Simulation summary

With r²SCAN, we obtain for Sr3RhGe3 (Cmcm, #63) a color coordinate L* of 74, a CIE 1976 a* coordinate of 1, a CIELAB b* (+ yellow, − blue) of 8 and a C* (CIELAB color) of 8.

With r²SCAN, we obtain for MgIrPdGa (Pmmm) an enthalpy of formation of -0.62 eV/atom.

With r²SCAN, we obtain for HgZrF5 (P21/c, #14) an E_above_hull of 2 meV atom⁻¹, an energy of cohesion of 4.78 eV/atom, a mass per unit volume of 6.26 g/cc and a DFT+SOC formation energy of -3.270 eV/atom.

Calculations on Ti4Ni2N (Fd-3m, #227) with r²SCAN yield a magnitude of the N quadrupole coupling constant of 0.162 MHz and a position of the highest-frequency peak in the nitrogen NQR spectrum of 0.121 MHz.

Calculations on Bi3B6O14 (P1, #1) with r²SCAN yield a volume of 10.6 Å³/atom.

Calculations on Sr2Zn4Ga (P21/m, #11) with r²SCAN yield a bare intraband plasma frequency ħω_p of 3.44 eV, a smallest principal value of unscreened ħω_p of 3.38 eV, a position of the lowest plasmon resonance of 11.27 eV, a −Re(ε)/Im(ε) at a wavelength of 633 nm of 0.33, a solar absorptance of an opaque sample of 35 % and a visible light transmittance of a 10 nm film of 26 %.

With r²SCAN, we obtain for RbTl(HF2)2 (I422, #97) a calculated minimum direct band gap with spin-orbit coupling of 5.24 eV.

With r2SCAN+rVV10, we obtain for FeAgSb6 (C2/m) a worst-axis ρ0λ of 47.8 ×10⁻¹⁶ Ω m² and a degree of spin polarization of the current of 43 %.